First-principles data

compound; symmetry; method; energy of formation [eV per atom]; measured
YTaC₂; #59; r2SCAN; -0.50; -
B2 MgRh; -; r2SCAN; -0.48; -
Gd2O2Se3; Fmm2; r2SCAN; -2.28; -
Bi₂MgTiO₆; #146; r2SCAN; -2.25; -
Lu3O3SCl; R-3m; r²SCAN+rVV10; -3.49; -
YNbSi; #129; r2SCAN; -0.72; -
KPb2Cl5; I4/mcm; r²SCAN+rVV10; -1.68; -
Pb₂SCl₂; #164; r²SCAN+rVV10; -1.08; -
2H-SnS2; P-3m1; HSE06+D3; -0.52; formation enthalpy = -153.6 kJ/mol (hexagonal, 298.15 K)
Cd₃O(OH)₄; #166; vdW-DF-cx; -1.06; -
Be(OH)₂; #115; r²SCAN+rVV10; -1.73; Be(OH)2 (alpha): formation enthalpy = -215.7 kcal/mol (298 K)
HT-TiPtGe; -; r2SCAN; -0.84; -
Li₈HgCd₃Cl₁₆; #6; r²SCAN+rVV10; -1.73; -
Zn₂Al₂S₅; #5; r²SCAN+rVV10; -1.13; -
Ag2Cr2O7; P-1; r²SCAN+U; -1.29; formation enthalpy = -1218 kJ/mol, or -1.148 eV/atom (298 K)
Zr4Al3C6; R3m; PBE; -0.58; -
NdOsSi; #62; r2SCAN; -0.60; -
SrLaH5; P4/mmm; r2SCAN; -0.62; -
Al₂H₃F₃; #155; r2SCAN; -1.93; -
Th₂N₃H; #156; r²SCAN+rVV10; -1.55; -
RbBaAl3Si; P4/nmm; r2SCAN; -0.18; -
Pd₄S; #63; r2SCAN; -0.12; Pd4S (P-421c): formation enthalpy = -67 kJ/mol (298 K)
ilmenite-type CdSnO₃; -; r²SCAN+rVV10; -1.71; -
Zn₂GeSe₄; #121; r²SCAN+rVV10; -0.60; -
SmPt₂B₂C; #107; r2SCAN; -0.23; -
PdAgZn₂; #225; r2SCAN; -0.30; -
CsPt₂; #65; PBE; 0.10; -
Ti₃Au₂C₂; #166; r²SCAN+rVV10; -0.79; -
Li2BeCl4; Fd-3m; r2SCAN; -1.86; Li2BeCl4 (phase not stated): formation enthalpy = -1320 kJ/mol (298 K)
CaBe2Ge2-type LaIr₂Si₂; -; r2SCAN; -1.10; -
Cd3Zn3(BO3)4; R3; r2SCAN; -1.99; -
YPd; #221; r2SCAN; -0.89; YPd (phase not stated): formation enthalpy = -190 kJ/mol (298 K, high temperature calorimetry)